When As2K4LiRb (space group R-3m, No. 166) is calculated with AM05 (remark: doubtful: it includes the strain energy of another functional's geometry), the enthalpy of formation is -0.42 eV per atom.

When C4HfSiTa2 (space group P3m1, No. 156) is calculated with DFT (r2SCAN), the volume is 13.5 Å³/atom.

We ran mBJ on Ba2ScNbO6 (space group Amm2) and found that its calculated smallest direct gap is 2.288 eV.

When Ba2InP2 (space group Cmc21) is calculated with DFT (r2SCAN) (remark: doubtful), the near-Fermi-level density of states (DOS, window half-width ≈ 0.2 eV) is 0.277 states/eV per atom.

When CrCu2Pd (space group Fm-3m, No. 225) is calculated with DFT (PBEsol) (remark: not the ground state), the lowest Γ-point phonon frequency excluding acoustic modes (imaginary reported as negative) is 167.6 1/cm.

We ran DFT (PBEsol) on AsIn5P4 (space group R-3m, No. 166) and found that its enthalpy of formation is -0.04 eV per atom.

We ran MACE-MPA-0 (machine-learned potential) on GaIn5P4Sb2 (space group Pmm2, No. 25) (biaxial ε∥ = -1.6%, (010) plane) and found that its volume is 28.0 Å³/atom.

When KSe2Sm (space group R-3m, No. 166) (+1% uniaxial strain parallel to [11-20]) is calculated with DFT (PBEsol), the volume is 29.7 Å³/atom.

When melilite-type dicalcium magnesium disilicate is calculated with DD-r2SCANH, the calculated smallest direct gap is 8.616 eV.

When CCr2Zn (space group R-3m, No. 166) is calculated with DFT-LDA (remark: doubtful: it includes the strain energy of another functional's geometry), the enthalpy of formation is -0.04 eV per atom.

We ran DFT (PBEsol) on Sr2Ni4Mg3Zn3 (space group P6/mmm) and found that its polycrystalline transverse sound velocity is 2.585 km s⁻¹ and its ΘD (elastic) is 326.9 K.

We ran DFT (PBEsol) on GePt2Ru2Si3 (space group Pm, No. 6) and found that its volume is 14.3 Å³/atom.